DFT results

[DSH+SOC] barium lutetium oxide Ba2Lu2O5 [No. 123], (001) biaxial strain, ε = -1.5%: calculated minimum direct band gap = 4.705 eV
[HISS+SOC] ordered GaP0.8Sb0.2 [No. 160], under 6 GPa: calculated minimum direct band gap = 0.798 eV
[DFT-PBEsol] sodium platinum selenide NaPt2Se3 [No. 166]: calculated minimum direct band gap = 0.607 eV
[DFT-HSE06] Cl3 Li7 O2 [No. 139], under 1.5 GPa: calculated minimum direct band gap = 6.844 eV
[DFT-HSE06] As1 Rb1 S2 [No. 9]: calculated minimum direct band gap = 2.853 eV
[rVV10] Pt1 S1 Se7 Zr3 [No. 156] (remark: doubtful: the gap is so narrow that the bands may be crossed or inverted): calculated minimum direct band gap = 0.568 eV
[r2SCAN+D4] sodium copper carbide NaCuC2 [No. 123], (110) biaxial strain, ε = -2%: calculated minimum direct band gap = 0.978 eV
[DFT-HSE06] Cd3Zn5S5Se3 [P3m1]: calculated minimum direct band gap = 2.118 eV
[HISS] SnGe [P-6m2]: calculated minimum direct band gap = 0.270 eV
[optB86b-vdW] HfSn2S6 [R-3], at 1 GPa: calculated minimum direct band gap = 0.872 eV
[r2SCAN+SOC] silver zinc titanium sulfide Ag2ZnTiS4 [No. 82]: calculated minimum direct band gap = 1.710 eV
[DD-PBE0] Al4 C2 S1 Se1 [No. 82]: calculated minimum direct band gap = 2.405 eV
[DFT-PBEsol] yttrium niobium nitride YNbN2 [No. 194], (0001) biaxial strain, ε = +4.5%: calculated minimum direct band gap = 0.351 eV
[DFT-PBEsol] ordered MgSe0.5Te0.5 [No. 166]: calculated minimum direct band gap = 1.301 eV
[r2SCANh] I6 Pt1 Se2 [No. 2], at the lattice parameters of PtSe2Br6: calculated minimum direct band gap = 1.317 eV
[evGW0@r2SCAN] ordered In0.8Al0.2Sb [No. 82]: calculated minimum direct band gap = 0.714 eV
[r2SCAN+rVV10] Al3 In1 O10 Si2 [No. 34], at the lattice parameters of Al3GaSi2O10: calculated minimum direct band gap = 4.987 eV
[WC] ZnSnTeO6 [P312]: calculated minimum direct band gap = 1.591 eV
[DFT (LDA)] ordered In0.5Ga0.5P [No. 156], under 1.5 GPa: calculated minimum direct band gap = 0.710 eV [lab value: In0.5Ga0.5P (alloy, F-43m) at ambient pressure: band gap = 1.98 eV]
[SCAN] Br1 Cl1 Ga1 I1 [No. 11]: calculated minimum direct band gap = 3.484 eV
[GW (G0W0@HSE06)] RbLaTl2Br6 [R3]: calculated minimum direct band gap = 6.280 eV
[DFT-PBEsol] Ge2 N2 O1 [No. 36], (001) biaxial strain, ε = -0.8%: calculated minimum direct band gap = 3.016 eV
[vdW-DF2] rhombohedral KNbO3 [R3m]: calculated minimum direct band gap = 3.229 eV
[SCAN+rVV10] Pt2 S7 Sn2 Te1 [No. 8], shear strain of +1.8% between the [001] and [010] directions: calculated minimum direct band gap = 1.001 eV